clean monoclinic HfO2(-111) surface, one impact of a neutral 25 eV Ar atom, incident along the normal, aimed at a point 0.1 Å from the middle of the widest gap between the top atoms, on a line that passes 0.30 Å from O 2.0 Å below the top and 1.78 Å from Hf 1.5 Å below the top, slab at 0 K by r²SCAN molecular dynamics (remark: not checked against measurements; one trajectory, not a mean) => number of substrate bonds left broken 0.00